Simulation summary

At the revPBE level, a sheet of In2Ga4Se3Te2S (remark: doubtful: it includes the strain energy of another functional's geometry) shows a ΔE_mix vs. isostructural 2D In6Se3Te2S and 2D Ga6Se3Te2S of 6.042 meV atom⁻¹.